Simulation summary

trigonal barium iron zinc fluoride BaFeZnF6 in P312 by M05-2X → net magnetic moment 0.44 μB per atom
Li2GaVO4 in I-4 by r2SCAN meta-GGA → net magnetic moment 0.25 μB per atom
cubic intermetallic Co2LiSn in Fm-3m, in the unit cell of Co2FeSn by HSE06 hybrid DFT → net magnetic moment 0.90 μB per atom
A15 AlV3, +1.5% strain applied along the [110] axis by optB86b-vdW → net magnetic moment 0.00 μB per atom
MnIrPtAl in F-43m by r2SCAN meta-GGA → net magnetic moment 1.24 μB per atom
TiCoAuGa in I-4m2, at 4 GPa by r2SCAN meta-GGA → net magnetic moment 0.28 μB per atom
paramontroseite vanadium dioxide, applied [001]–[100] shear of +5.4% by r2SCAN+SOC → net magnetic moment 0.33 μB per atom
tetragonal CuNaAsO4 in I-4 by r2SCAN meta-GGA → net magnetic moment 0.14 μB per atom
orthorhombic Sn4Fe2RuIrSr2 in C222 by HSE06 hybrid DFT → net magnetic moment 0.67 μB per atom
VWS2Te2 in P3m1, on the lattice of NbWS2Te2 by BEEF-vdW → net magnetic moment 0.14 μB per atom
rhombohedral indium nickel fluoride InNiF6 in R-3, +1.5% strain applied along the [0001] axis by DFT (PBEsol) → net magnetic moment 0.12 μB per atom
tetragonal intermetallic Co2FeZn in P4/mmm by HSE06 hybrid DFT (remark: doubtful: it relaxed to a cell whose proportions differ from the given one's by over 8%) → net magnetic moment 1.80 μB per atom